| Compound | Symmetry | System | Theory | Remark | Calculated band gap [eV] | observed |
|---|---|---|---|---|---|---|
| Cd2GeS4 | I-42m | - | hybrid DFT (HSE06) | - | 3.04 | - |
| Na2AlH5 | P4/mmm | +2.4% biaxial strain in the (110) plane | DD-PBE0 | - | 4.28 | - |
| NbWSe5 | P21/m | - | TM | - | 0.00 | - |
| Ge2Si3C7 | Amm2 | - | hybrid DFT (HSE06) | - | 0.00 | - |
| TiSn4C5 | P3m1 | - | PBEsol+DMFT | - | 0.94 | - |
| UAs2O6 | P-3m1 | - | hybrid DFT (HSE06) | - | 2.73 | - |
| Ag2ScGaS4 | I-42m | - | evGW0@r2SCAN | - | 2.96 | - |
| tetragonal perovskite KMnF3 | I4/mcm | uniaxially strained by +3% along [001] | hybrid DFT (HSE06) | not the ground state | 3.81 | - |
| NbSn2Se2Te4 | P3m1 | - | hybrid DFT (HSE06) | - | 0.00 | - |
| Pb4SSeTe2 | C2/m | - | AM05 | - | 0.60 | - |
| Ca2MgRhO6 | R-3 | (0001) in-plane biaxial strain of -1.2% | DFT (r2SCAN) | not the ground state; doubtful: the gap is so narrow that the bands may be crossed or inverted | 0.08 | - |
| ZrRuFeSn | P-43m | - | hybrid DFT (HSE06) | - | 1.14 | - |
| SiO2 | I41/amd | uniaxially strained by +1% along [100] | hybrid DFT (HSE06) | - | 7.42 | unstrained SiO2 (phase not stated): band gap 8.95 eV |
| MnFeB8 | P2/m | - | hybrid DFT (HSE06) | - | 0.00 | - |
| CuCdGaS3 | Cc | P1 ordering, 71% unlike pairs | AM05 | - | 0.51 | - |
| CdMnSe2 | Cm | -0.8% biaxial strain in the (001) plane | DFT (r2SCAN) | - | 1.46 | - |
| Y12TlSn3 | P4/mmm | - | hybrid DFT (HSE06) | - | 0.00 | - |
| okayamalite (Ca2B2SiO7) | - | uniaxially strained by +2% along [100] | evGW@r2SCAN | - | 9.23 | - |
| Au2InBi2 | P21/m | (100) in-plane biaxial strain of -0.8% | DFT-PBEsol | - | 0.00 | - |
| Be4FeGe | F-43m | - | BEEF-vdW | - | 0.00 | - |
| CaRuO4 | I41/amd | (001) in-plane biaxial strain of -3% | hybrid DFT (HSE06) | - | 2.38 | - |
| ordered SnS0.5Se1.5 | P3m1 | - | HSE06+D3(BJ) | - | 0.00 | - |
| BaMg2LaCo | P4/mmm | - | N12-SX | - | 0.00 | - |
| CsCl-type MnPd | - | -3% (111) biaxial strain, out-of-plane dimension fixed | PBEsol+DMFT | not the ground state | 0.00 | unstrained MnPd (P4/mmm): band gap 0 eV (metallic, no gap) |